DFT results

crystal; symmetry; system; theory; remark; result
barium iron oxide (Ba₂FeO₅); I4mm; spins parallel; r2SCAN meta-GGA; doubtful: the cells may be in different spin or electronic states, so their differences needn't come from the stated change; "near-Fermi-level density of states (DOS, window half-width ≈ 0.4 eV) 0.545 states/eV per atom; spin polarization around the Fermi energy 47.01 %; largest local spin magnetic moment μ_spin 2.003 μB"
Sn₄C₂TeSe; P6̄m2; -; HISS; -; near-Fermi-level density of states (DOS, window half-width ≈ 0.2 eV) 0.279 states/eV per atom
Cu₄Ga₃Sn₃ intermetallic; P3m1; -; MACE-MPA-0 (machine-learned potential); -; lowest Γ-point phonon frequency excluding acoustic modes (imaginary reported as negative) 40.36 1/cm
ZnB₂GeN₄; I4̄2m; -; N12; -; mean atomic volume 8.1 Å^3/atom